- francium potassium silver antimonide FrK2Ag3Sb2 (No. 166): GGA-PBEsol ρ 5.666 g/cm³, average nearest-neighbor distance ⟨d_NN⟩ 3.080 Å, unit-cell edge length a 6.215 Å, lattice parameter c 22.83 Å, average distance from the K site to its 14 nearest neighbors 3.746 Å
- CuS2C2O6F6 (P-1), -0.5% uniaxial strain along [010]: LDA+U magnetic moment per atom 0.1 μB/atom
- chromium boride Cr5B3 (No. 140), +0.75% equibiaxial strain in (001): r2SCAN+rVV10 theoretical band gap 0.0 eV; vs observed: unstrained Cr5B3 (I4/mcm): band gap = 0 eV (metallic, no gap)
- C12H4Br4O2 (No. 14): GLLB-SC theoretical band gap 1.5 eV